First-principles data

With HSE06, we obtain for Ag2HgSiS3Se [Cm] a volume of 23.4 Å³/atom.

With r2SCAN, we obtain for orthorhombic cadmium stannate ((100)-plane biaxial strain: +2.4%, cell clamped out of plane) a lowest optical phonon at the zone centre (negative if imaginary) of 68.02 cm⁻¹.

Calculations on MoVTi<sub>2</sub>N<sub>2</sub> [No. 44] (-2% strain applied along the [001] axis) with r2SCAN+rVV10 yield a density of states within about 0.2 eV of the Fermi level of 0.649 states/eV per atom, an energy relative to the unstrained cell of 2.874 meV/atom and a uniaxial stress, positive in tension of -3.789 GPa.

With r2SCAN, we obtain for barium indate (Ba<sub>2</sub>In<sub>2</sub>O<sub>5</sub>) [No. 46] ((001)-plane biaxial strain: +2%, cell clamped out of plane) an energy relative to the unstrained cell of 9.875 meV/atom and a mean in-plane stress, positive in tension of 4.423 GPa.

With HSE06, we obtain for Mg<sub>3</sub>Cd<sub>3</sub>S<sub>5</sub>Te [No. 156] a theoretical band gap of 1.05 eV.

With LDA, we obtain for LaFClI [No. 160] (biaxially strained by -0.75% in the (0001) plane) a theoretical band gap of 2.76 eV.

Calculations on Zr<sub>3</sub>SnCGe<sub>3</sub> [No. 156] with HISS+SOC yield a theoretical band gap of 0.00 eV.

With PBEsol+D3(BJ), we obtain for Al<sub>2</sub>Cs<sub>2</sub>P<sub>2</sub>S [No. 12] (biaxially strained by +1% in the (001) plane) a theoretical band gap of 1.66 eV.